Calculated properties

Ir(C2H4)2Cp adsorbed on Ir(111) precovered with 3.7 NH per nm² (1.61 nm² cell) was studied in rev-vdW-DF2 (remark: the layer has a lower arrangement that the search missed; the search may have missed a lower arrangement of the layer), where its q<sub>Bader</sub>(ads) equals 0.03 e, its work function change upon adsorption, ΔΦ equals -0.20 eV and its highest adsorbate normal-mode frequency (harmonic approximation) equals 3157 cm⁻¹.